Q: What does r2SCAN meta-GGA give for the (11-23) surface of Ti9O2N4 (space group P-3c1)?
A: The E_vac − EF is 4.0 eV.

Q: What does r2SCAN+rVV10 give for a Tl₅Te₃(110) slab (space group I4/mcm, No. 140)?
A: The E_vac − EF is 4.6 eV.

Task: estimate the r2SCAN meta-GGA result for a Zr₃Ir₄(101̄0) slab (space group R3̄, No. 148).
Answer: E_vac − EF 4.0 eV

Task: estimate the r2SCAN meta-GGA result for an Al₅Ge(021) slab (space group Cmmm, No. 65).
Answer: E_vac − EF 4.2 eV

Task: estimate the r2SCAN meta-GGA result for a LaMoB₄(010) slab (space group Pbam, No. 55).
Answer: E_vac − EF 3.3 eV

Q: What does r2SCAN meta-GGA give for a Nb₄CoGa(211) slab (space group P4/mcc, No. 124) (no spin)?
A: The E_vac − EF is 4.3 eV.

Q: What does r2SCAN+rVV10 give for a Bi₂In₂Se₅(0001) slab (space group P3̄m1, No. 164)?
A: The E_vac − EF is 4.8 eV.

Q: What does r2SCAN meta-GGA give for a BaPdAl(110) slab (space group P2₁3, No. 198)?
A: The E_vac − EF is 2.2 eV.

Q: What does r2SCAN+rVV10 give for the (101) surface of Ti5Fe2Ru8Sn2Si3 (space group C2/m) (no spin)?
A: The E_vac − EF is 4.5 eV.

Q: What does r2SCAN meta-GGA give for a Ru₃OsGeSi₃(100) slab (space group P2₁, No. 4)?
A: The E_vac − EF is 4.7 eV.

Q: What does r2SCAN meta-GGA give for the (101) surface of Mn2Cu2In3 (space group Pnma)?
A: The E_vac − EF is 4.3 eV.

Task: estimate the r2SCAN+rVV10 result for a Sm₅Ag₂Sb(100) slab (space group I4/mcm, No. 140).
Answer: E_vac − EF 3.1 eV

Q: What does r2SCAN meta-GGA give for the (111) face of isoferroplatinum (FePt₃)?
A: The E_vac − EF is 5.3 eV.

Task: estimate the r2SCAN meta-GGA result for a MnCr₂O₆(101) slab (space group P4₂/mnm, No. 136).
Answer: E_vac − EF 6.7 eV

Q: What does r2SCAN meta-GGA give for the (110) surface of Pd5Tl3 (space group Pbcm)?
A: The E_vac − EF is 4.4 eV.

Task: estimate the r2SCAN+rVV10 result for a Pt₂ZnAl(221) slab (space group P4/mmm, No. 123).
Answer: E_vac − EF 4.5 eV

Q: What does r2SCAN meta-GGA give for a Pt₃AlGeSi(001) slab (space group P2₁/c, No. 14)?
A: The E_vac − EF is 4.4 eV.

Q: What does r2SCAN meta-GGA give for the (0001) surface of BeB2 (space group P-3m1)?
A: The E_vac − EF is 5.3 eV.

Q: What does r2SCAN meta-GGA give for an ordered Hf₀.₈Ti₀.₂N(101̄7) slab (space group R3̄m, No. 166)?
A: The E_vac − EF is 2.8 eV.

Q: What does r2SCAN meta-GGA give for a ThCu₂Ge₂(103) slab (space group I4/mmm, No. 139)?
A: The E_vac − EF is 3.8 eV.

Task: estimate the r2SCAN+rVV10 result for a La₃₂CTe₂₃(100) slab (space group I4̄, No. 82).
Answer: E_vac − EF 3.2 eV

Q: What does r2SCAN meta-GGA give for an YOsIr(110) slab (space group Imma, No. 74)?
A: The E_vac − EF is 3.8 eV.

Q: What does r2SCAN meta-GGA give for a HfZr₂(202̄1) slab (space group P6/mmm, No. 191)?
A: The E_vac − EF is 3.2 eV.

Q: What does r2SCAN meta-GGA give for an YZr₂(213̄0) slab (space group P6/mmm, No. 191)?
A: The E_vac − EF is 3.6 eV.